Simulation summary

Al4P3As (11-20) surface (P3m1, no. 156), t_film = 9.7 Å by MS-PBEl (remark: doubtful: it includes the strain energy of another functional's geometry) -> specific surface energy 0.8 J/m²
Ti2ZrHfN4 (11-20) surface (R-3m, no. 166), t_film = 4.7 Å by BLYP (remark: doubtful: it includes the strain energy of another functional's geometry) -> specific surface energy 2.4 J/m²
LiMgCl2Br (P21/m), (010) surface, 11.3 Å film by mBEEF (remark: doubtful: it includes the strain energy of another functional's geometry) -> specific surface energy 0.2 J/m²
NaCa3Bi2H (Immm), (100) surface, 6.9 Å film by r²SCAN -> specific surface energy 1.0 J/m²
Ru6Ta5Zr (001) surface (P2/m, no. 10), t_film = 20.4 Å by r²SCAN+SOC (remark: doubtful: it includes the strain energy of another functional's geometry) -> specific surface energy 2.3 J/m²
Au5In2Sb2 (P-3m1), (11-20) surface, 8.2 Å film by r²SCAN -> specific surface energy 0.6 J/m²
GaPd2Y2 (100) surface (P4/mbm, no. 127), t_film = 11.2 Å by r²SCAN+D3(BJ)-ATM (remark: doubtful: it includes the strain energy of another functional's geometry) -> specific surface energy 1.6 J/m²
Ni2ZrLaGe2 (11-20) surface (P-3m1, no. 164), t_film = 4.2 Å by HISS (remark: doubtful: it includes the strain energy of another functional's geometry) -> specific surface energy 1.7 J/m²
Ga2AuPt2 (100) surface (P4/mbm, no. 127), t_film = 3.7 Å by MS-B86bl (remark: doubtful: it includes the strain energy of another functional's geometry) -> specific surface energy 1.4 J/m²
NiVSi (010) surface (Pnma, no. 62), t_film = 3.5 Å by r²SCAN (remark: doubtful) -> specific surface energy 2.5 J/m²
SrCuInS3 (P21/m), (001) surface, 8.1 Å film by GGA-PBEsol -> specific surface energy 0.4 J/m²
Pd3Ca2Sb (10-10) surface (P6_3/mmc, no. 194), t_film = 4.8 Å by r²SCAN -> specific surface energy 1.1 J/m²
WMo8 (I4/mmm), (100) surface, 9.4 Å film by optPBE-vdW (remark: doubtful: it includes the strain energy of another functional's geometry) -> specific surface energy 3.2 J/m²
Ni2La2Ca (100) surface (Cmmm, no. 65), t_film = 8.3 Å by GGA-PBEsol (remark: doubtful: the cells may differ in a second way, such as a distortion that only some of them made, so their differences needn't come from the stated change) -> specific surface energy 0.8 J/m²
Zn4PdPt (100) surface (C2/m, no. 12), t_film = 12.2 Å by HSE (remark: doubtful: it includes the strain energy of another functional's geometry) -> specific surface energy 0.9 J/m²
Hf2BN (001) surface (Cmcm, no. 63), t_film = 9.5 Å by r²SCAN -> specific surface energy 2.7 J/m²
InMgLi2 (110) surface (Fm-3m, no. 225), t_film = 14.1 Å by PET-OMAD-S (machine-learned potential) -> specific surface energy 0.7 J/m²
GaAl2P2Sb (Cm), (010) surface, 8.0 Å film by r²SCAN -> specific surface energy 0.8 J/m²
CaH2PbO2Br2 (010) surface (Cm, no. 8), t_film = 5.8 Å by GGA-PBEsol -> specific surface energy 0.4 J/m²
Ag2SrTe2 (10-11) surface (P-3m1, no. 164), t_film = 14.2 Å by LDA (remark: doubtful: it includes the strain energy of another functional's geometry) -> specific surface energy 0.3 J/m²
AlLa2Mg (110) surface (Fm-3m, no. 225), t_film = 10.8 Å by SevenNet-l3i5 (machine-learned potential) -> specific surface energy 0.5 J/m²
NaO2Cl (100) surface (C2/c, no. 15), t_film = 5.8 Å by LDA (remark: doubtful: it includes the strain energy of another functional's geometry) -> specific surface energy 0.3 J/m²
CdScCsCl6 (11-20) surface (P312, no. 149), t_film = 6.7 Å by MS-PBEl (remark: doubtful: it includes the strain energy of another functional's geometry) -> specific surface energy 0.1 J/m²
CoNb (001) surface (Pnma, no. 62), t_film = 5.0 Å by GGA-PBEsol -> specific surface energy 2.6 J/m²
Zn2SnRb2Te4 (010) surface (C2/m, no. 12), t_film = 8.9 Å by GGA-PBEsol -> specific surface energy 0.3 J/m²
BaAuBiSe3 (P21/m), (010) surface, 6.4 Å film by GGA-PBEsol (remark: doubtful: the cells may differ in a second way, such as a distortion that only some of them made, so their differences needn't come from the stated change) -> specific surface energy 0.5 J/m²
AlCu4Ag2 (11-20) surface (R3m, no. 160), t_film = 5.5 Å by PET-OMat-S (machine-learned potential) -> specific surface energy 1.1 J/m²
Ga3ZnY3Ge2 (10-10) surface (P-62m, no. 189), t_film = 12.2 Å by HSE (remark: doubtful: it includes the strain energy of another functional's geometry) -> specific surface energy 1.0 J/m²
NiCo2Ru (11-20) surface (P-6m2, no. 187), t_film = 5.1 Å by r²SCAN -> specific surface energy 2.5 J/m²
AlTa3 (001) surface (Cmcm, no. 63), t_film = 4.7 Å by EAM (force field) -> specific surface energy 1.5 J/m²
CrNb3 (110) surface (Fm-3m, no. 225), t_film = 6.7 Å by HSE (remark: doubtful: it includes the strain energy of another functional's geometry) -> specific surface energy 2.5 J/m²
RuLa (11-20) surface (P6_3/mmc, no. 194), t_film = 4.9 Å by SOGGA (remark: doubtful: it includes the strain energy of another functional's geometry) -> specific surface energy 1.1 J/m²